Relaxed structures from a DFT study of an O vacancy near the interface of amorphous Al2O3 on monolayer WSe2

They can include metastable forms and reference structures, such as a clean host or a free molecule. Learned potentials proposed many of the starting structures, and made any amorphous part.

A periodic cell (Al64H8O99Se32W16), relaxed in HSE06+D3(BJ):
219
Lattice="13.1978 0 0 0 11.4296 0 0 0 19.3007" pbc="T T T"
Se 3.821 0.713 1.639
Se 2.162 3.565 1.647
Se 3.819 6.407 1.619
Se 7.129 6.415 1.642
Se 2.161 9.279 1.629
Se 5.471 9.288 1.623
Se 8.775 9.293 1.646
Se 0.526 0.703 1.669
Se 7.127 0.724 1.656
Se 10.42 0.731 1.678
Se 5.475 3.56 1.655
Se 8.762 3.579 1.689
Se 12.045 3.604 1.72
Se 0.497 6.42 1.653
Se 10.412 6.444 1.697
Se 12.059 9.294 1.651
W 0.527 2.622 3.32
W 3.815 2.615 3.302
W 7.117 2.619 3.326
W 10.407 2.63 3.344
W 2.17 5.473 3.29
W 5.466 5.474 3.294
W 8.76 5.483 3.332
W 12.064 5.496 3.347
W 0.514 8.328 3.292
W 3.821 8.313 3.265
W 7.113 8.329 3.281
W 10.416 8.351 3.319
W 2.183 11.182 3.294
W 5.469 11.19 3.292
W 8.763 11.189 3.314
W 12.076 11.19 3.317
Se 0.545 0.71 4.942
Se 3.816 6.422 4.936
Se 2.188 9.259 4.921
Se 5.45 9.272 4.923
Se 8.744 9.274 4.945
Se 3.825 0.709 4.953
Se 7.108 0.705 4.963
Se 10.418 0.709 4.968
Se 2.177 3.58 4.963
Se 5.456 3.575 4.961
Se 8.753 3.578 4.995
Se 12.075 3.577 4.989
Se 0.536 6.43 4.961
Se 7.098 6.441 4.954
Se 10.409 6.457 4.98
Se 12.079 9.288 4.961
H 1.455 8.196 7.129
H 1.722 11.243 7.152
H 9.562 6.284 7.446
O 12.356 0.656 7.684
H 7.465 8.537 7.771
O 6.987 9.377 7.823
O 9.727 10.308 7.766
O 1.498 10.586 7.819
O 1.428 2.232 7.905
Al 10.643 0.436 8.024
O 9.476 5.484 7.962
O 1.351 7.725 7.964
O 4.246 7.53 8.087
O 9.129 1.18 8.218
O 6.885 6.157 8.158
O 6.641 0.474 8.315
O 7.109 3.423 8.313
O 12.044 6.097 8.341
O 12.162 9.049 8.345
O 4.313 1.956 8.382
Al 12.997 2.233 8.445
O 11.72 3.334 8.357
Al 8.057 10.919 8.383
O 4.416 4.74 8.502
Al 5.331 8.958 8.485
O 4.242 10.33 8.59
Al 13.021 10.639 8.61
Al 5.411 3.312 8.693
Al 12.895 7.472 8.71
Al 10.955 4.818 8.842
Al 7.962 4.995 8.823
Al 5.373 6.326 8.892
Al 5.075 0.437 8.973
Al 2.75 7.39 9.002
Al 2.643 2.043 9.063
Al 8.304 2.384 9.11
Al 10.594 9.505 9.066
Al 2.472 10.326 9.367
O 9.352 3.749 9.547
O 11.382 11.085 9.643
O 2.29 5.899 9.777
O 5.907 8.027 9.828
O 9.819 8.254 9.913
O 2.744 0.518 10.014
O 0.752 10.143 10.033
Al 3.577 4.668 10.129
O 8.431 10.508 10.107
O 13.181 1.776 10.211
O 2.908 8.714 10.192
O 2.482 3.24 10.387
O 5.349 3.355 10.505
O 0.133 7.476 10.46
O 7.785 1.753 10.635
O 4.898 5.89 10.624
O 5.136 0.623 10.713
O 7.615 5.041 10.658
O 10.667 5.559 10.665
Al 11.996 0.765 11.141
Al 1.019 6.016 11.073
Al 8.595 9.002 11.149
O 0.07 4.502 11.238
Al 9.257 4.486 11.241
Al 10.731 7.305 11.301
Al 8.612 0.311 11.438
Al 0.02 9.25 11.383
Al 6.175 1.825 11.501
Al 0.909 2.848 11.474
Al 5.797 7.711 11.507
Al 6.023 4.742 11.557
Al 3.567 0.609 11.659
O 10.29 0.974 11.658
O 11.502 8.906 11.734
O 9.121 7.493 12.01
Al 3.033 8.701 11.98
O 6.958 8.959 12.009
O 10.473 3.526 12.16
Al 11.75 4.782 12.172
O 12.674 10.885 12.237
O 2.066 6.197 12.41
O 3.675 10.363 12.387
O 7.099 0.425 12.522
O 1.933 0.985 12.548
O 1.356 8.892 12.536
O 9.135 10.142 12.492
O 12.64 1.912 12.629
O 6.635 3.277 12.62
O 6.457 6.374 12.597
O 4.409 7.803 12.6
O 11.705 6.531 12.656
O 4.356 1.887 12.776
O 1.823 3.462 13.016
O 4.558 4.75 12.995
O 8.749 5.129 13.109
Al 10.886 10.065 13.084
Al 10.626 1.982 13.204
Al 8.105 6.77 13.158
Al 0.378 0.541 13.459
Al 2.644 5.103 13.647
Al 7.385 9.686 13.611
Al 4.999 6.444 13.743
O 8.77 2.217 13.755
Al 7.967 3.771 13.841
O 12.267 4.377 13.823
Al 2.784 1.953 13.874
Al 5.238 3.196 13.888
O 10.905 0.155 14.052
Al 7.539 1.017 14.082
Al 4.053 10.389 14.115
Al 0.5 3.548 14.323
Al 11.844 7.153 14.277
Al 1.254 9.017 14.277
O 7.878 8.056 14.351
O 11.008 8.764 14.391
O 5.701 9.989 14.558
O 0.564 10.592 14.685
O 3.416 0.456 14.837
O 1.028 1.896 14.839
O 6.59 4.268 14.833
O 3.554 6.2 14.754
O 2.964 9.119 14.803
O 8.03 10.916 14.785
O 6.199 1.774 14.927
O 11.061 2.419 14.921
O 3.719 3.174 14.922
O 0.264 7.698 14.909
O 1.459 4.887 14.991
Al 11.263 4.158 15.317
O 5.842 6.847 15.372
O 11.121 6.062 15.472
Al 10.823 0.785 15.716
O 9.487 4.272 15.932
Al 7.461 7.708 16.094
Al 10.606 9.015 16.137
O 12.832 3.662 16.23
Al 4.383 6.395 16.27
O 9.136 1.367 16.398
Al 5.972 9.951 16.399
O 12.403 0.635 16.538
Al 6.636 4.724 16.513
O 9.362 7.843 16.544
Al 0.309 10.648 16.509
Al 8.443 11.19 16.467
Al 3.351 0.475 16.603
Al 9.656 6.053 16.65
Al 3.122 8.964 16.617
O 10.052 10.593 16.552
Al 6.183 1.72 16.694
Al 0.505 1.96 16.686
Al 3.668 3.42 16.67
Al 0.936 4.83 16.652
Al 0.261 7.852 16.731
O 7.771 6.024 16.84
O 4.844 4.77 16.946
O 12.221 9.109 16.876
O 1.428 9.214 16.942
O 4.216 10.351 16.899
Al 9.041 2.963 17.05
O 6.775 0.074 17.072
O 1.653 0.516 17.061
O 4.435 1.841 17.145
O 7.205 3.124 17.233
O 2.013 3.495 17.228
O 3.729 7.551 17.299
O 0.498 6.304 17.409
O 10.487 5.629 18.141
H 11.394 5.937 18.198
O 10.28 2.992 18.274
O 12.949 2.249 18.42
H 11.973 2.455 18.382
H 10.463 3.945 18.438
H 0.162 2.895 19.004

A periodic cell (Al128H16O199Se64W32, charge +2), relaxed in HSE06+D3(BJ):
439
Lattice="13.1978 11.4296 0 -13.1978 11.4296 0 0 0 19.3007" pbc="T T T"
Se 2.232 3.583 1.648
Se 3.893 6.428 1.611
Se 7.206 6.44 1.636
Se -7.653 9.31 1.624
Se 2.232 9.306 1.62
Se 5.545 9.317 1.62
Se -9.306 12.165 1.641
Se 3.899 12.171 1.639
Se 2.238 15.017 1.644
Se 3.894 17.858 1.62
Se 2.233 20.735 1.631
Se 0.597 0.727 1.683
Se -1.078 3.627 1.737
Se -5.992 6.435 1.651
Se 0.569 6.443 1.666
Se -2.705 6.472 1.748
Se -4.347 9.318 1.654
Se -1.066 9.321 1.657
Se 8.851 9.325 1.653
Se -5.996 12.176 1.657
Se -2.705 12.181 1.685
Se 0.599 12.157 1.669
Se 7.205 12.184 1.671
Se 10.494 12.187 1.701
Se -7.648 15.01 1.652
Se -4.362 15.034 1.692
Se 5.553 15.013 1.666
Se 8.839 15.033 1.71
Se -1.075 15.055 1.713
Se -2.71 17.905 1.696
Se 0.573 17.876 1.65
Se -1.065 20.755 1.658
W 0.602 2.646 3.334
W 2.252 5.493 3.288
W 5.542 5.498 3.286
W -9.307 8.335 3.264
W 3.89 8.338 3.254
W -6.013 8.351 3.285
W -2.705 8.388 3.337
W 0.593 8.363 3.295
W 7.184 8.352 3.278
W -10.941 11.205 3.301
W -7.657 11.213 3.293
W -4.364 11.213 3.321
W -1.046 11.213 3.322
W 2.259 11.206 3.289
W 5.541 11.215 3.296
W 8.835 11.215 3.33
W 12.149 11.214 3.334
W -9.31 14.068 3.301
W -6.008 14.072 3.327
W -2.715 14.083 3.343
W 0.602 14.077 3.318
W 3.885 14.069 3.305
W 7.192 14.073 3.344
W -4.362 16.939 3.329
W -1.059 16.95 3.34
W 2.243 16.924 3.287
W 5.539 16.929 3.3
W -2.707 19.804 3.322
W 0.587 19.782 3.294
W -2.716 2.655 3.366
W -4.372 5.503 3.354
W -1.052 5.513 3.371
Se 3.897 6.449 4.926
Se 7.172 6.465 4.948
Se -7.681 9.294 4.92
Se 2.271 9.29 4.919
Se 5.515 9.29 4.916
Se 8.815 9.29 4.947
Se 0.624 12.166 4.941
Se 3.884 17.876 4.936
Se 2.261 20.709 4.924
Se 0.623 0.733 4.956
Se -1.042 3.596 5.011
Se 2.259 3.605 4.967
Se -6.034 6.47 4.966
Se -2.715 6.485 4.997
Se 0.63 6.463 4.956
Se -4.388 9.3 4.952
Se -1.035 9.319 4.973
Se -9.297 12.164 4.954
Se -6.02 12.16 4.965
Se -2.705 12.161 4.971
Se 3.895 12.162 4.953
Se 7.175 12.155 4.977
Se 10.488 12.161 4.989
Se -7.669 15.032 4.956
Se -4.369 15.034 4.992
Se -1.046 15.033 4.983
Se 2.248 15.035 4.964
Se 5.522 15.031 4.969
Se 8.824 15.03 5.016
Se -2.712 17.907 4.978
Se 0.609 17.88 4.957
Se -1.044 20.735 4.968
H 1.358 7.442 6.993
H 1.731 11.132 7.08
H -11.439 11.243 7.128
H 1.524 19.639 7.102
H -3.672 6.203 7.455
H -3.663 17.809 7.492
H -5.723 8.696 7.596
H 7.468 8.707 7.565
O -0.832 12.066 7.679
O 12.369 12.112 7.706
O -6.231 9.496 7.785
O 6.962 9.505 7.764
O -3.46 10.246 7.755
O 9.739 10.342 7.757
O -11.666 10.628 7.832
O 1.498 10.557 7.814
O 1.413 2.303 7.939
O 1.312 7.604 7.946
O 1.418 13.687 7.876
O -3.702 16.953 7.919
O -3.748 5.402 7.972
O 4.217 7.536 8.024
Al -2.548 11.815 7.953
Al 10.651 11.913 8.046
O 1.394 19.201 7.954
O -6.333 6.076 8.141
O 6.881 6.087 8.12
O -4.071 12.541 8.108
O 4.256 18.999 8.089
O -6.191 14.836 8.19
O -1.108 17.604 8.159
O -1.192 6.073 8.334
O 9.122 12.599 8.316
O -1.418 14.811 8.288
O 7.042 14.806 8.337
O -0.999 20.527 8.3
O -1.537 3.287 8.415
O -1.032 9.029 8.372
Al 5.312 8.975 8.4
Al -5.105 10.928 8.356
Al 8.078 10.953 8.403
O -6.456 12.076 8.433
O -8.893 13.399 8.381
O 4.3 13.395 8.384
Al -0.203 13.653 8.424
Al -0.209 2.247 8.487
O 4.355 4.777 8.508
Al -7.853 8.986 8.48
O 6.699 12.028 8.477
O 4.35 16.213 8.47
O -8.89 10.386 8.615
O 4.266 10.365 8.59
Al -0.169 10.62 8.599
Al 5.343 14.791 8.625
Al -0.272 18.951 8.641
Al -0.151 22.104 8.609
Al -0.327 7.436 8.718
Al -7.85 14.789 8.654
Al -5.222 16.329 8.695
Al -2.145 16.318 8.661
Al -2.263 4.795 8.845
Al -5.26 4.915 8.826
Al 5.369 6.34 8.814
Al -5.125 13.629 8.924
Al 5.37 17.774 8.859
Al 2.734 7.351 8.966
Al 10.628 9.519 9.017
Al -8.082 11.927 9.012
Al 5.078 11.895 9.01
Al 2.619 13.487 9.031
Al 2.761 18.834 9.009
Al -2.598 9.488 9.077
Al -10.556 13.498 9.068
Al 8.131 13.692 9.191
Al 2.469 10.318 9.34
O -3.929 15.004 9.254
Al -10.705 10.359 9.368
O -3.973 3.65 9.591
O -1.846 11.087 9.639
O 5.913 8.03 9.71
O 11.391 11.087 9.655
O -7.226 8.047 9.795
O 2.257 17.355 9.793
O -3.303 19.656 9.841
O 2.333 5.903 9.858
O -3.403 8.244 9.903
O 0.75 10.148 10.034
O -10.437 11.975 10.017
O 2.722 11.959 9.964
O 0.763 21.581 10.037
O 2.885 8.693 10.132
O -4.786 10.532 10.097
O 8.426 10.472 10.114
Al 3.541 16.121 10.105
Al 3.62 4.676 10.19
O -0.053 13.211 10.2
O 2.928 20.175 10.179
O -0.018 1.769 10.251
O 2.516 3.24 10.42
O 2.47 14.671 10.38
O 0.061 18.882 10.417
O 0.119 7.453 10.458
O -7.837 14.839 10.491
O 5.275 14.873 10.476
O -2.472 16.85 10.504
O 4.98 5.927 10.588
O -5.401 13.262 10.621
O -5.461 16.394 10.641
O 4.858 17.382 10.589
O -5.612 5.066 10.672
O -2.57 5.506 10.65
O -8.038 12.12 10.746
O 5.091 12.09 10.767
O 7.657 13.131 10.809
Al -3.857 15.649 10.867
Al 1.014 6.01 11.104
Al 8.647 8.915 11.069
Al -4.624 9.008 11.125
Al -1.26 12.205 11.127
Al 0.962 17.443 11.068
Al -3.982 4.441 11.223
O 0.069 4.481 11.238
Al 11.958 12.178 11.155
Al -2.412 18.649 11.207
Al -2.5 7.273 11.287
O 0.049 15.9 11.259
Al 5.748 7.625 11.372
Al -0.016 9.244 11.357
Al -4.608 11.78 11.418
Al -0.011 20.687 11.368
Al 0.955 2.838 11.476
Al -7.423 7.777 11.479
Al 8.58 11.662 11.497
Al -6.98 13.321 11.536
Al 5.982 13.434 11.462
Al 0.904 14.247 11.475
Al -7.079 16.183 11.51
Al 5.998 16.282 11.521
Al 3.47 12.072 11.611
O -1.722 8.873 11.72
Al -9.625 12.101 11.656
O 10.233 12.378 11.671
O -2.962 12.489 11.665
O -1.693 20.258 11.742
Al 2.976 8.656 11.925
O 7.003 8.799 11.904
O -4.047 18.756 11.866
O -4.12 7.469 11.972
O -6.267 9.009 12.006
Al 2.998 20.195 11.963
O -2.794 3.518 12.204
Al -1.466 4.735 12.159
O -0.58 10.882 12.218
Al -1.495 16.146 12.169
O 3.528 10.387 12.281
O -2.964 15.088 12.273
O -0.58 22.28 12.255
O -9.558 10.419 12.375
O 1.976 17.696 12.423
O 2.03 6.235 12.463
O 6.447 6.334 12.523
O 4.402 7.809 12.519
O 1.309 8.873 12.503
O 9.157 10.005 12.458
O -4.078 10.134 12.471
O -6.055 11.97 12.544
O -11.307 12.478 12.512
O 1.851 12.53 12.464
O 1.327 20.344 12.514
O -6.79 6.427 12.584
O -1.53 6.482 12.642
O -8.822 7.868 12.572
O -0.664 13.339 12.608
O 6.524 14.775 12.616
O -1.54 17.871 12.626
O -0.671 1.839 12.659
O -6.531 14.836 12.671
O 7.254 11.545 12.786
O -8.862 13.369 12.784
O 4.331 13.407 12.75
O 1.806 3.484 13.03
O 4.492 4.776 12.997
Al 8.02 6.967 13.048
O 1.807 14.949 13.042
O 4.476 16.303 12.987
Al -5.122 6.77 13.137
Al -2.337 10.017 13.081
Al 10.866 9.97 13.083
O -4.548 5.117 13.178
Al 10.609 13.377 13.191
Al -2.641 13.393 13.274
Al 0.363 0.537 13.45
Al 7.295 9.76 13.446
Al 0.296 11.981 13.439
Al -5.788 9.705 13.603
Al 2.649 5.131 13.685
Al 4.977 6.45 13.685
Al 2.56 16.648 13.673
Al 4.95 18 13.741
O -0.934 4.308 13.798
Al 2.707 13.45 13.843
O 8.668 13.616 13.8
Al 5.071 14.806 13.806
Al 7.875 15.157 13.824
O -1.002 15.699 13.82
Al -10.439 13.417 13.873
O -4.476 13.794 13.904
Al -7.987 14.649 13.92
Al 3.9 10.418 13.989
O -2.379 11.543 14.036
Al -5.26 15.391 14.04
Al -9.205 10.411 14.105
O 10.706 11.473 14.085
Al -5.648 12.51 14.148
Al 1.218 8.991 14.241
O -4.772 17.112 14.165
Al 0.516 3.561 14.348
Al -1.334 7.086 14.269
O -5.276 8.071 14.314
O 7.794 8.223 14.259
O 5.571 10.03 14.306
Al 7.646 12.32 14.3
Al -1.398 18.481 14.269
Al 1.195 20.427 14.258
O -2.158 8.708 14.377
Al 0.485 15.011 14.351
O -2.246 20.09 14.378
O -7.57 9.97 14.574
O 0.544 10.582 14.64
O 2.936 9.126 14.717
O 3.327 11.947 14.729
O 0.507 22.007 14.67
O 0.997 1.885 14.827
O 3.576 6.258 14.776
O -10.292 9.132 14.783
O -5.22 10.931 14.772
O -9.838 11.907 14.824
O 0.955 13.319 14.795
O 3.537 17.69 14.791
O -2.178 2.347 14.912
O 3.67 3.207 14.935
O 0.277 7.658 14.903
O -7.084 13.153 14.92
O 3.69 14.615 14.948
O 6.491 15.422 14.914
O 0.218 19.092 14.875
O 1.46 4.899 15.022
O -2.148 13.741 14.995
O -6.753 15.585 14.998
O 1.395 16.38 15.004
O 7.746 10.71 15.17
Al -1.93 4.087 15.291
O 5.92 6.811 15.288
O -7.33 6.911 15.335
O 6.178 12.684 15.276
Al -1.935 15.479 15.371
O -2.039 5.966 15.454
O -2.017 17.37 15.519
Al 7.712 7.024 15.572
Al -2.499 12.069 15.742
Al 10.786 12.155 15.705
Al 5.942 10.866 15.815
O -3.679 4.188 15.955
Al -5.57 7.645 16.032
Al -2.527 8.931 16.133
O -3.649 15.55 16.073
Al -2.679 20.339 16.108
O -0.379 3.635 16.216
O -0.326 15.04 16.238
Al 4.467 6.441 16.263
Al 4.437 17.881 16.281
Al -7.377 10.146 16.356
O 9.092 12.74 16.374
O -3.897 19.061 16.386
O -3.727 7.709 16.515
Al 3.248 9.067 16.518
O -3.204 10.453 16.513
Al 0.305 10.587 16.476
Al -4.896 10.91 16.525
O -0.874 11.938 16.513
Al 3.284 12.033 16.514
O 12.345 12.023 16.527
O -4.143 12.612 16.476
Al 6.652 16.091 16.534
Al 0.252 22.044 16.496
Al -3.491 5.939 16.625
Al -10.14 8.977 16.6
O 4.293 10.555 16.65
Al -9.927 11.948 16.593
Al 0.321 13.289 16.621
Al 0.459 1.936 16.687
Al 3.616 3.45 16.685
Al 0.918 4.812 16.682
O -5.404 5.96 16.716
Al 0.366 7.833 16.727
O 9.986 10.469 16.66
Al 8.446 11.166 16.749
Al -7.086 13.149 16.685
Al 3.695 14.939 16.707
Al -6.62 16.005 16.687
Al 0.941 16.276 16.698
Al -3.48 17.3 16.713
Al 0.188 19.247 16.702
O -5.973 9.202 16.77
O -1.058 20.48 16.838
O -0.904 9.073 16.862
O 1.525 9.226 16.882
O -9.079 10.389 16.894
O -5.425 17.246 16.919
O 1.36 20.606 16.917
O 4.79 4.803 17.021
O -11.615 11.915 17.048
O 1.6 11.982 16.997
Al 6.191 13.149 17.016
O 4.9 16.258 16.957
O -6.544 11.551 17.079
O -8.833 13.296 17.142
Al -4.169 14.212 17.129
Al 9.08 14.342 17.082
O 1.961 3.452 17.24
O 3.97 7.726 17.229
O 4.406 13.336 17.203
O -6.012 14.442 17.333
O 7.249 14.544 17.34
O 2.113 15.129 17.324
O 3.821 19.074 17.289
O 0.646 6.316 17.429
O 6.806 11.479 17.396
O 0.438 17.735 17.433
O -2.831 5.429 18.152
O -2.648 16.973 18.212
O -2.878 2.832 18.29
O -2.914 14.268 18.348
H -1.74 17.283 18.257
O -0.283 2.192 18.413
H -1.273 2.361 18.386
O -0.314 13.585 18.385
H -1.303 13.781 18.404
H -2.71 3.782 18.494
H -2.731 15.219 18.506
H -2.616 6.078 18.821
H 0.108 2.847 18.999
H 0.121 14.231 18.952
